DFT results

Task: estimate the harmonic transition-state theory on r²SCAN+rVV10//rev-vdW-DF2 result for the reaction Mo(CH2CHCH2)Cp(CO)2* → Mo(CH2CHCH2)Cp(CO)* + CO* on Mo(110) precovered with 1.7 (Cp) per nm² (1.75 nm² cell) (remark: the same calculation in rev-vdW-DF2 missed its lab check on clean surfaces' barriers; may be too fast, as any rise to the separated fragments isn't counted).
Answer: log10 of the reactive sticking coefficient at 300 °C, neglecting site blocking by the layer 0.0